DFT results

chalcopyrite AgGaTe₂, niobium atom occupying a silver lattice site (Nb_Ag), Nb doping level: 12.5% / r²SCAN / theoretical largest energy gap near the Fermi level: 0.495 eV / theoretical electronic gap between occupied and empty levels: 0.000 eV [expt.: undoped AgGaTe2 (chalcopyrite, I-42d): band gap 1.32 eV (298 K, direct)]
AlCrIn₂O₆ (space group R3) / HSE06 / theoretical largest energy gap near the Fermi level: 3.504 eV / theoretical electronic gap between occupied and empty levels: 3.504 eV / largest single-site spin moment (m_max): 2.604 μ_B
Al₂GaP₂Sb (space group Imm2) / B1WC / theoretical largest energy gap near the Fermi level: 1.524 eV / theoretical electronic gap between occupied and empty levels: 1.524 eV
Ge4Si3 (space group Cm) / GFN1-xTB (tight binding) / theoretical largest energy gap near the Fermi level: 0.311 eV / theoretical electronic gap between occupied and empty levels: 0.311 eV
CdHg₄Te₇Zn₂ (space group Imm2) / r2SCAN+D3(BJ)-ATM / theoretical largest energy gap near the Fermi level: 0.224 eV / theoretical electronic gap between occupied and empty levels: 0.224 eV
Ag2CdSnS2Se2 (space group C2), neutral Ag vacancy, 32-atom cell / HSE06 / theoretical largest energy gap near the Fermi level: 1.178 eV / theoretical electronic gap between occupied and empty levels: 0.000 eV
Al₂GaN₄Y (space group Pm), neutral vacancy on the nitrogen sublattice (V_N) (next to 1 Al, 2 Ga and 1 Y), 32-atom simulation cell / PBEsol / theoretical largest energy gap near the Fermi level: 1.029 eV / theoretical electronic gap between occupied and empty levels: 0.000 eV
kutnohorite C₂CaMnO₆, bismuth atom occupying a calcium lattice site (Bi_Ca), 1 out of 4 / WC / theoretical largest energy gap near the Fermi level: 1.749 eV / theoretical electronic gap between occupied and empty levels: 0.000 eV
MgS₅SeZn₅ (space group P3m1), tellurium atom occupying a selenium lattice site (Te_Se), 1 out of 4 / HISS / theoretical largest energy gap near the Fermi level: 2.747 eV / theoretical electronic gap between occupied and empty levels: 2.747 eV
GaHS (space group P1), arsenic atom occupying a sulfur lattice site (As_S) (site 1 of 2), 1 out of 8 / GW (G₀W₀@r2SCAN) / theoretical largest energy gap near the Fermi level: 1.789 eV / theoretical electronic gap between occupied and empty levels: 0.889 eV
AcH₆Rh (space group R3̄m) / BLYP / theoretical largest energy gap near the Fermi level: 2.506 eV / theoretical electronic gap between occupied and empty levels: 2.506 eV
K2NaTlI4 (space group P2/m), neutral O interstitial, 32-atom cell / DD-RSH-CAM / theoretical largest energy gap near the Fermi level: 4.665 eV / theoretical electronic gap between occupied and empty levels: 4.665 eV
Sr4Bi2O (space group P21/m) / sX-LDA / theoretical largest energy gap near the Fermi level: 0.226 eV / theoretical electronic gap between occupied and empty levels: 0.226 eV
B3 BeSe, iron atom occupying a beryllium lattice site (Fe_Be), 1 out of 27 / RS-DDH (remark: doubtful: differences from other cells or methods may come from unequal k-meshes, smearings or other settings) / theoretical largest energy gap near the Fermi level: 3.033 eV / theoretical electronic gap between occupied and empty levels: 3.033 eV [expt.: undoped BeSe (F-43m): band gap 4.0 eV]
SrCaMo2O8 (space group I-4m2), neutral Sr interstitial, 36-atom cell / PBE0 / theoretical largest energy gap near the Fermi level: 3.010 eV / theoretical electronic gap between occupied and empty levels: 2.497 eV / total spin magnetic moment of the cell: 0.000 μ_B / largest single-site spin moment (m_max): 0.503 μ_B
NaCuZr2F11 (space group P-1), neutral Na-on-Zr antisite, 30-atom cell / PBEsol / theoretical largest energy gap near the Fermi level: 4.530 eV / theoretical electronic gap between occupied and empty levels: 0.000 eV